Computed values

## CsFe3(SeO3)2F6 [P-3m1], (0001) surface, ending in half a plane of Cs over 3 O
r2SCAN+U results
m_loc of the uppermost Fe sites: 4.00 μ_B

## In0.5Ga1.5O3 [R-3c], random alloy
r²SCAN results
⟨dNN(In–O)⟩: 2.16 Å
⟨dNN(Ga–O)⟩: 2.02 Å

## Zn3BeO4 [Pmn21], vacancy on the Zn sublattice, site 2a at 0 0.15 0, in the growth that favours it most
r2SCAN with HSE06 band edges results
formation energy with the Fermi level at midgap: 3.09 eV

## Ti2VCl6 [C2/m]
r2SCAN+U+rVV10 results
out-of-plane distance between a layer's outermost nuclei: 2.83 Å
layer strain upon isolation from the bulk: 0.0 %
repeat distance per layer in the bulk: 5.80 Å
minimum interlayer atom–atom distance: 3.65 Å

## lithium aluminum ditelluride [I-42d], F incorporated on the Te sublattice, in the growth that favours it most
r2SCAN+rVV10 with HSE06 band edges results
charge-state +1 formation energy (EF at the VB maximum): 0.53 eV
charge-state 0 formation energy (EF at the VB maximum): 2.16 eV
charge-state -1 formation energy (EF at the VB maximum): 3.90 eV
charge-state -2 formation energy (EF at the VB maximum): 7.19 eV
charge-state -3 formation energy (EF at the VB maximum): 10.87 eV

## Bi25GaO39 [P1], vacancy on the Bi sublattice, site 1a at 0.25 0.07 0.58
r2SCAN with HSE06 band edges results
remark: further charges may be stable
transition level ε(2+/3+) measured from the VBM: 0.17 eV
transition level ε(2+/3+) measured down from the CBM: 3.26 eV
transition level ε(3-/2+) measured from the VBM: 1.26 eV
transition level ε(3-/2+) measured down from the CBM: 2.17 eV

## MgTeO4 [P2/c], Te on Mg's site, in equilibrium with the phases into which the crystal would decompose
r2SCAN with HSE06 band edges results
remark: further charges may be stable
charge-state +2 formation energy (EF at the VB maximum): -2.71 eV

## (0 1 0)-oriented calcium pyroniobate surface [Cmc21], top layer O, then Ca and O
r²SCAN results
surface relaxation Δz of the outer O atoms (relative to the slab center, outward positive): -0.06 Å

## (0 0 1)-oriented BaRh2P2 surface [I4/mmm], top layer half a plane of Ba, then P
r²SCAN results
directionally averaged tensile surface stress: 0.9 N/m

## RbTi2Br9 [P2/c], Al on Ti's site
DD-RSH-CAM results
remark: further charges may be stable
transition level ε(1-/0) measured from the VBM: 1.34 eV
transition level ε(1-/0) measured down from the CBM: 2.55 eV

## wurtzite boron monophosphide, interstitial B, in the growth that favours it most
r2SCAN with HSE06 band edges results
charge-state +2 formation energy (EF at the VB maximum): 5.94 eV
charge-state +1 formation energy (EF at the VB maximum): 5.20 eV
charge-state -1 formation energy (EF at the VB maximum): 7.85 eV

## (0 2 1)-oriented MnSc2TeO8 surface [Cmmm], top layer half a plane of TeO2, then O, from the bulk band edges
r2SCAN+U results
EA: 4.95 eV

## Ca6AuIn2 [P42/mnm], Ca migration by the vacancy mechanism, path: the easiest that leads in all three directions
r2SCAN on a learned potential's paths results
energy barrier for 3D migration: 0.97 eV

## 2H-MoS2 [P63/mmc], Mo and S on each other's sites, charge: 0
r2SCAN+rVV10 results
swap energy ΔE_swap for two nearby atoms: 8.57 eV

## Sr2NiScPO3 [P4/nmm], (001) surface, ending in O over Sr
r²SCAN results
directionally averaged tensile surface stress: 1.6 N/m

## titanium pyroarsenate [C2/c], H in an interstitial position
r2SCAN with HSE06 band edges results
unpaired-spin count for q = +1: 0.00
unpaired-spin count for q = 0: 1
unpaired-spin count for q = -1: 0.00

## zinc-blende aluminium arsenide [F-43m], vacancy on the As sublattice complexed with O incorporated on the As sublattice
HSE06 results
remark: the host may rearrange around O_As–v_As(0); O_As–v_As can rearrange into a lower defect
complex binding energy (O_{As}^{1+} + V_{As}^{1-} -> (O_{As}–V_{As})^{0}, positive if bound): 1.31 eV

## BiF5 [I4/m], self-trapped hole
r2SCAN+rVV10 results
trapping energy E_trap: 1.24 eV
height of the level above the top of the valence band: 3.09 eV
lattice deformation energy: 1.85 eV

## chalcostibite copper antimony disulphide, antisite S on the Sb sublattice
HSE06 results
transition level ε(0/1+) measured from the VBM: 0.17 eV
transition level ε(0/1+) measured down from the CBM: 1.44 eV
transition level ε(1-/0) measured from the VBM: 0.44 eV
transition level ε(1-/0) measured down from the CBM: 1.18 eV

## MgCdTe2 [Pmc21], neutral Mg vacancy, Mg-rich
r2SCAN+rVV10 results
formation energy E_f: 4.17 eV

## monoclinic HfO2 [P21/c], Ca on Hf's site next to Lu on Hf's site
HSE06 results
remark: the host may rearrange around Ca_Hf–Lu_Hf(+2); the host may rearrange around Ca_Hf(0)
complex binding energy (Ca_{Hf}^{0} + Lu_{Hf}^{1+} + h⁺ -> (Ca_{Hf}–Lu_{Hf})^{2+}, positive if bound): 1.02 eV

## LuGG garnet, interstitial Ga
DD-RSH-CAM results
remark: further charges may be stable
transition level ε(1+/3+) measured from the VBM: 5.17 eV
transition level ε(1+/3+) measured down from the CBM: 1.49 eV
transition level ε(0/1+) measured from the VBM: 6.63 eV
transition level ε(0/1+) measured down from the CBM: 0.03 eV

## (1 0 0)-oriented BaZn5 surface [Cmcm], top layer Zn, then Zn and Zn and, on the other side, top layer BaZn, then Zn
r²SCAN results
avg. surface energy γs: 0.88 J/m^2
mean surface stress (fxx + fyy)/2 (tension positive): 0.5 N/m

## CaAs [P-62m], vacancy on the As sublattice, site 4h at 1/3 2/3 0.22, in the growth that favours it most
r2SCAN+rVV10 with HSE06 band edges results
charge-state +1 formation energy (EF at the VB maximum): 0.30 eV
charge-state 0 formation energy (EF at the VB maximum): 0.62 eV
charge-state -1 formation energy (EF at the VB maximum): 1.05 eV